Computed values

According to r²SCAN+rVV10, amorphous SiAlOxNy (Si:Al = 79:21, O:N = 79:21) (remark: a learned potential made the glass) has a harmonic specific heat at 100 K of 0.229 kJ/(kg K), a harmonic specific heat at 150 K of 0.385 kJ/(kg K), a harmonic specific heat at 200 K of 0.521 kJ/(kg K), a harmonic specific heat at 250 K of 0.636 kJ/(kg K), a harmonic specific heat at 300 K of 0.733 kJ/(kg K) and a harmonic specific heat at 400 K of 0.878 kJ/(kg K). At the r²SCAN+rVV10 level, amorphous Se₀.₇₈Te₀.₁₄Si₀.₀₈ (remark: a learned potential made the glass) shows a harmonic specific heat at 100 K of 0.217 kJ/(kg K), a harmonic specific heat at 150 K of 0.252 kJ/(kg K), a harmonic specific heat at 200 K of 0.271 kJ/(kg K), a harmonic specific heat at 250 K of 0.282 kJ/(kg K), a harmonic specific heat at 300 K of 0.288 kJ/(kg K) and a harmonic specific heat at 400 K of 0.295 kJ/(kg K). According to r²SCAN+rVV10, amorphous SnZnOx (Sn:Zn = 53:47) (remark: a learned potential made the glass) has a harmonic specific heat at 100 K of 0.185 kJ/(kg K), a harmonic specific heat at 150 K of 0.268 kJ/(kg K), a harmonic specific heat at 200 K of 0.332 kJ/(kg K), a harmonic specific heat at 250 K of 0.379 kJ/(kg K), a harmonic specific heat at 300 K of 0.414 kJ/(kg K) and a harmonic specific heat at 400 K of 0.457 kJ/(kg K). According to DFT-r2SCAN, amorphous Fe59Co21Hf20 (remark: a learned potential made the glass) has a harmonic specific heat at 500 K of 0.298 kJ/(kg K) and a harmonic specific heat at 600 K of 0.301 kJ/(kg K).